Calculated properties

Calculations on ordered Hf₀.₅Zr₀.₅GeO₄ (Cm, monoclinic) (lattice parameters set to HfZrTi₂O₈ values) with PBE (remark: doubtful) yield a harmonic average of the effective mass of holes over crystal directions of 4.342 m0.
Calculations on 1T-titanium ditelluride (P3̄m1, trigonal) with PBE+D3(BJ) (remark: doubtful) yield a c-axis Drude plasma frequency of 2.287 eV.